DFT results

formula, symmetry, system, functional, result
Zn2Ge, "Fd-3m, cubic", -, r²SCAN, average DOS within approximately ±0.2 eV of the Fermi level 0.291 states/eV per atom
GeSi4C, P3m1, -1% biaxial strain in the (0001) plane, PBEsol, average DOS within approximately ±0.2 eV of the Fermi level 0.159 states/eV per atom; strain-induced change in total energy 2.077 meV per atom; average in-plane stress (σxx + σyy)/2 (tensile > 0) -1.829 GPa
SnWS2Se2, "P3m1, trigonal", -, rev-vdW-DF2, average DOS within approximately ±0.2 eV of the Fermi level 0.303 states/eV per atom
Au2In3Sb, R3m, -1% biaxial strain in the (0001) plane, PBEsol, average DOS within approximately ±0.2 eV of the Fermi level 0.363 states/eV per atom; average in-plane stress (σxx + σyy)/2 (tensile > 0) -1.039 GPa